Computed values

Calculations on tetragonal La5Sc4 (I4/mmm) with r2SCAN yield a number of electrons outside the atoms per formula unit of 0.36.

Calculations on monoclinic Ba8PdRh2 (C2/m) with r2SCAN yield a number of electrons outside the atoms per formula unit of 0.82.